## Ga2PbTe4 (C2/m)
r2SCAN meta-GGA results
K_0: 20 GPa

## ClTeTl3 (C2/m)
rVV10 results
K_0: 21 GPa

## Cu2TiP2 (P-3m1)
r2SCAN meta-GGA results
K_0: 139 GPa

## BrCa4IP2 (P2/m)
PET-MAD-S 1.6 (machine-learned potential) results
K_0: 36 GPa

## Cu2TaTi (Fm-3m)
DFT (PBEsol) results
K_0: 178 GPa

## InO6SbTe (P312)
DFT (PBEsol) results
K_0: 56 GPa

## Ag3Ba2LiY2 (I4mm)
SevenNet-l3i5 (machine-learned potential) results
K_0: 30 GPa

## Y6Mg2AlIn3 (I4mm)
DFT (PBEsol) results
K_0: 58 GPa

## Al8NiTi2 (P4/mmm)
DFT (PBEsol) results
K_0: 115 GPa

## Ga3N5Sc2 (Imm2)
DFT (PBEsol) results
K_0: 166 GPa

## AlGaSb2 (P2_1/m)
PET-MAD-S 1.6+D3(BJ) (machine-learned potential) results
K_0: 54 GPa

## CuV3 (Cmmm)
DFT (PBEsol) results
K_0: 189 GPa